First-principles data

According to r2SCAN+rVV10, trigonal MoHg2P2S2 (space group P-3m1) has a D_calc of 7.12 g cm⁻³, a signed distance to the hull of all other phases (positive above) of 26 meV per atom, a cohesive energy of 3.36 eV atom⁻¹ and a total DOS at the Fermi energy of 0.11 per eV per atom.